DFT results

Calculations on Ge,Ti-codoped polar orthorhombic ZrO$_{2}$ (Pca2₁) with 6.25% Ge and 6.25% Ti on the cation sites (fully relaxed, one Zr$_{28}$Ge$_{2}$Ti$_{2}$O$_{64}$ SQS, uniform switching through the tetragonal P4_2/nmc structure) with r²SCAN+rVV10 (remark: the polar phase is strongly distorted) yield a transition-state cell volume normalised by the number of cation sites of 33.72 Å^3 and a computed bandgap energy (at the transition state) of 3.50 eV.

With r²SCAN+rVV10, we obtain for Pbca Hf$_{0.5}$Zr$_{0.5}$O$_{2}$ doped with 3.12% Sr on the cation sublattice, with 1.56% charge-compensating plus 1.56% uncompensated vacancies on the O sublattice (no applied stress, one SQS realization with cell contents Zr$_{16}$Hf$_{15}$SrO$_{62}$) a volume per cation site of 33.57 Å^3.

With r²SCAN+rVV10, we obtain for Y,W-codoped polar orthorhombic ZrO$_{2}$ (Pca2₁) with 6.25% Y and 3.12% W on the cation sites (no applied stress, one SQS realization with cell contents Zr$_{29}$Y$_{2}$WO$_{64}$) a volume per cation site of 34.12 Å^3 and a d$_{polar}$, anion average, referenced to fluorite sites of 0.284 angstrom.

Calculations on ZrO$_{2}$, polar orthorhombic Pca21 structure, O sublattice 1.56% vacant with no charge compensation (in its most stable orientation for a coherent match to the (111) plane of the polar polymorph under -2% biaxial strain, Zr$_{32}$O$_{63}$ supercell) with r²SCAN+rVV10 yield a volume per cation site of 33.04 Å^3 and a σ$_{in}$-plane, mean (+ tensile, − compressive) of -8.3 GPa.